tetragonal MoZrN(1 0 0) surface (#129) (11.2 Å film) was studied in r²SCAN, where its surface energy per unit area equals 3.09 J/m².

A neutral Fe vacancy defect (v_{Fe}) in tetragonal PtFeTa4 (#124) (24-atom cell) was studied in r²SCAN, where its average nearest-neighbor outward relaxation at the defect site equals -0.036 Å and its maximum host-atom displacement Δr_max equals 0.057 Å.

TiTaMn (I4mm) was studied in PET-OMat-S (machine-learned potential), where its C44 equals 56.71 GPa, its VRH Poisson's ratio equals 0.325, its longitudinal sound speed in the polycrystalline material equals 5.098 km/s, its polycrystalline transverse sound velocity equals 2.595 km/s and its Debye characteristic temperature from elastic data equals 350.7 K.

trigonal InGeTe3 (#162) was studied in SCAN+rVV10, where its formation energy per atom equals -0.20 eV per atom.